Within r2SCAN + spin-orbit coupling, C10H15N5O2 (P-1) is found to have a r2SCAN gap with the coupling of 3.12 eV.
TaMo₃ (Immm, No. 71) was studied in r2SCAN, where its mean interband ε2 from 800 to 2500 nm equals 34.
Within r2SCAN, CrNi5Rh6 (Cmmm) is found to have a mean Bader charge (Cr) of 0.99 e, a mean Bader charge (Ni) of 0.16 e and a mean Bader charge (Rh) of -0.30 e.
CaCu₄Ag₈ (I4/mmm, No. 139) was studied in r2SCAN, where its resistivity times mean free path along worst axis equals 11.3 ×10⁻¹⁶ Ω m².
Nd₂NiB₁₀ (Pbam, No. 55) was studied in r2SCAN, where its mean Bader charge (Nd) equals 1.79 e, its mean Bader charge (Ni) equals -0.01 e and its mean Bader charge (B) equals -0.36 e.
Within HSE06, CuNiInF₆ (P3̄1c, No. 163) is found to have a calculated least direct gap of 1.47 eV.
Within r2SCAN+U, NiSb₂F₈ (C2/c, No. 15) is found to have a largest spin moment within a sphere of 1.75 μB.
Within r2SCAN, CaAu₆ (C2/c, No. 15) is found to have a field gradient Vzz (Ca) of 1.56 ×10²¹ V/m², a field gradient's asymmetry (Ca) of 0.17, a quadrupole coupling size (Ca) of 1.54 MHz and a highest NQR line (Ca) of 0.328 MHz.
Within r2SCAN+U, NiV2O6 (C2/c) is found to have an electron density of states mass of 10 m_e, an effective density of conduction states at 300 K of 8.3e+20 per cm³, a distance to the next conduction band of its spin of 0.00 eV, a distance to the conduction bottom of the other spin of 0.01 eV, a hole mass of 6.4 m_e and a hole density of states mass of 3.8 m_e.
Within r2SCAN, MgNi₂Cu₃ (P6/mmm, No. 191) is found to have a width of hyperbolic range of 0.00 eV and a mean interband ε2 from 800 to 2500 nm of 35.
Within r2SCAN, Ca₄Au₅Si₃ (Cm, No. 8) is found to have an elastic constant (C44) of 40.2 GPa, an elastic constant (C55) of 40.9 GPa, an elastic constant (C66) of 39.6 GPa, an elastic constant (C15) of -7.0 GPa, an elastic constant (C25) of -18.5 GPa and an elastic constant (C35) of -4.2 GPa.
Within r2SCAN, Ca₃RhAl₃Si₂ (P6̄2m, No. 189) (remark: metallic, and in good metals electrons carry most of the heat) is found to have a bulk over shear modulus of 1.67, a longitudinal sound speed of 6.41 km/s, a transverse sound speed of 3.70 km/s, a mean sound speed of 4.11 km/s, a Debye temperature of 452 K and a minimum lattice thermal conductivity of 1.0 W/(m K).
DyBi₂O₄Br (P4/mmm, No. 123) was studied in r2SCAN, where its distance to the next valence band equals 0.70 eV.
RbKPdH₂ (I4mm, No. 107) was studied in HSE06, where its calculated band gap equals 1.64 eV.
Ba2MgSbAs (Cmc21) was studied in r2SCAN+rVV10, where its electron density of states mass equals 0.47 m_e, its effective density of conduction states at 300 K equals 8.2e+18 per cm³, its distance to the next conduction band equals 0.86 eV, its hole mass equals 0.67 m_e, its hole density of states mass equals 0.67 m_e and its effective density of valence states at 300 K equals 1.4e+19 per cm³.
Within r2SCAN, SrCoGa₄ (Pmma, No. 51) is found to have a resistivity times mean free path along worst axis of 26.4 ×10⁻¹⁶ Ω m².
C₆H₁₅BrN₃NaO₃ (P31c, No. 159) was studied in r2SCAN+rVV10, where its quadrupole coupling size (O) equals 10.2 MHz, its highest NQR line (O) equals 2.72 MHz, its field gradient Vzz (N) equals -8.88 ×10²¹ V/m², its field gradient's asymmetry (N) equals 0.24, its quadrupole coupling size (N) equals 4.39 MHz and its highest NQR line (N) equals 3.55 MHz.
Within r2SCAN, Fe₃Rh₁₂Pt (P4/mmm, No. 123) is found to have a nearest neighbours (Fe–Rh) of 2.66 Å, a nearest neighbours (Rh–Rh) of 2.66 Å and a nearest neighbours (Rh–Pt) of 2.68 Å.
Within r2SCAN, Y3Ni4 (Cmcm) is found to have a mean Bader charge (Y) of 1.49 e and a mean Bader charge (Ni) of -1.12 e.
Within r2SCAN, InSnF₇ (P2₁/c, No. 14) is found to have a nearest neighbours (Sn–F) of 1.96 Å and a nearest neighbours (In–F) of 2.09 Å.
Within r2SCAN+U+rVV10, AgMnBrCl₆ (C2, No. 5) is found to have a field gradient Vzz (Ag) of -5.88 ×10²¹ V/m², a field gradient's asymmetry (Ag) of 0.12, a field gradient Vzz (Mn) of 4.59 ×10²¹ V/m², a field gradient's asymmetry (Mn) of 0.02, a quadrupole coupling size (Mn) of 36.6 MHz and a highest NQR line (Mn) of 11.0 MHz.
C₁₆H₁₅NO (P1, No. 1) was studied in r2SCAN+rVV10, where its electron mass (along a) equals 1.4 m_e, its electron mass (at 7° from b) equals 3.0 m_e and its electron mass (at 2° from the normal to the ab plane) equals 16 m_e.
CsRb₂K₂P₄ (C2/m, No. 12) was studied in r2SCAN+rVV10, where its volume equals 30.7 Å³ per atom.
Within r2SCAN, YCo₄Ga₈ (I4/mmm, No. 139) is found to have a resistivity times mean free path along worst axis of 25.1 ×10⁻¹⁶ Ω m².